First-principles data

Q: What does PBEsol+D3 give for Cd substituting for Ga in a sheet of InGaTe2 (1 in 9) (remark: doubtful: a missing or small moment may come from starting with too little spin, or none)?
A: The net spin moment of the cell is 0.000 μB and the largest spin moment on one atom is 0.000 μB.

Task: estimate the PBE result for Ga substituting for In in InF3 (R-3c) (1 in 8).
Answer: lattice constant a 5.470 Å, lattice constant c 14.47 Å, mean distance from the doped site to its 6 nearest neighbours 1.942 Å and change in volume per atom -3.648 %

Task: estimate the LDA result for a sheet of tantalum(IV) sulfide (R3̄m) (2L).
Answer: density of states within about 0.2 eV of the Fermi level 0.494 states/eV per atom

Task: estimate the r2SCAN result for neutral antisite Te on the In sublattice in In₂GaTe₃ (Immm) (30 atoms per supercell, pure elements as reference).
Answer: formation energy 1.21 eV

Task: estimate the PBE result for In3GaS6 (R3).
Answer: bulk modulus 73 GPa

Q: What does PBEsol give for AlSnN₂Br(100) surface (I4̄m2) (7.4 Å slab)?
A: The mean distance to the nearest neighbour is 2.000 Å, the distance between the film's outermost nuclei is 6.345 Å and the shortest distance between two atoms is 1.747 Å.

Task: estimate the r2SCAN result for WC-type niobium mononitride(112̄0) surface (P6̄m2) (11.8 Å slab) (remark: doubtful: it includes the strain energy of another functional's geometry).
Answer: surface energy 3.16 J/m2

Q: What does PBEsol give for ordered SrHf₀.₅Ti₀.₅O₃ (P4mm)?
A: The volume is 12.9 Å³/atom.

Q: What does rev-vdW-DF2+U give for the (100) surface of TiIrO4 (Cmmm) (9.6 Å film)?
A: The calculated band gap is 0.00 eV.

Q: What does vdW-DF-cx give for Ga₃PAsSb(112̄0) surface (P3m1) (6.1 Å slab) (remark: doubtful: it includes the strain energy of another functional's geometry)?
A: The surface energy is 0.72 J/m2.

Task: estimate the MACE-MPA-0 (machine-learned potential) result for orthorhombic lanthanum scandate(100) surface (Pnma) (8.7 Å slab).
Answer: surface energy 1.04 J/m2

Task: estimate the LDA result for ordered AlAs₀.₅P₀.₅(112̄0) surface (P3m1) (3.9 Å slab).
Answer: electron affinity 3.99 eV

Task: estimate the PET-OMat-S (machine-learned potential) result for BaSrSbVO₆ (Pm) (remark: doubtful: it relaxed to a cell whose proportions differ from the given one's by over 8%).
Answer: shear modulus (Hill average) 28.09 GPa, Young's modulus (Hill average) 73.27 GPa, highest zone-centre vibration of the computed cell 807.7 cm⁻¹, energy of mixing from Ba2SbVO6 and Sr2SbVO6 in the Pm structure 13.29 meV/atom, Poisson's ratio (Hill average) 0.304 and longitudinal speed of sound in a polycrystal 4.593 km/s

Q: What does LDA give for ScGaO3 (R32)?
A: The electron effective mass is 0.45 m_e.

Q: What does PBEsol give for a sheet of CuZnAsBr (R3m) (2L) (remark: doubtful)?
A: The work function is 4.99 eV.

Q: What does SevenNet-0 (machine-learned potential) give for Mn₂NiZn (P4/mmm)?
A: The lowest optical phonon at the zone centre (negative if imaginary) is 121.6 cm⁻¹.

Task: estimate the PBE result for SnSiGeO₆ (P1).
Answer: formation energy -1.91 eV/atom

Q: What does PBEsol give for the (001) surface of rock-salt LiBr (Fm-3m) (10.8 Å film)?
A: The ionization potential is 6.61 eV.

Q: What does PW91 give for CdZnGeO₄ (Pmma) (remark: doubtful)?
A: The hole mass (harmonic mean over directions) is 2.884 m_e.

Q: What does PBE give for Hg₃Se₂Te (Imm2)?
A: The lattice constant a is 4.532 Å, the lattice constant b is 13.58 Å, the lattice constant c is 6.385 Å, the density is 7.497 g/cm³, the mean distance to the nearest neighbour is 2.742 Å and the shortest distance between two atoms is 2.721 Å.

Task: estimate the LDA result for TiGe(0001) surface (P6₃/mmc) (7.6 Å slab).
Answer: electron affinity 4.55 eV

Task: estimate the PET-OMat-S (machine-learned potential) result for VWGe₂Si₂(010) surface (Cmmm) (4.0 Å slab).
Answer: surface energy 1.62 J/m2

Q: What does PBE+D3(BJ) give for calcium diantimonide(010) surface (P2₁/m) (10.7 Å slab)?
A: The work function is 3.99 eV.

Q: What does SCAN give for CdZnNBr(112̄0) surface (R3m) (6.9 Å slab)?
A: The ionization potential is 5.43 eV.